Simulation summary

Task: estimate the HSE06 on r2SCAN geometries result for an O vacancy (charge +1; the missing O was bonded to 1 Ga and 3 Zn; nearest metals Ga at 1.9 Å, Zn at 2.1 Å, Zn at 2.8 Å, Zn at 3.1 Å and Ga at 3.3 Å) in amorphous InGaZnO₄ quenched at 3 K/ps (remark: not checked against measurements; a learned potential made the glass; it may ionize in a larger cell; this form is never the stable one in HSE06).
Answer: standard deviation σ of the entire In, Ga and H hyperfine pattern in ESR 89.7 mT, standard deviation of the full EPR spectrum due to In, Ga and H hyperfine splittings excluding the largest-contributing nucleus 7.9 mT and spin participation ratio (as a fraction of a cell of about 170 atoms) 0.026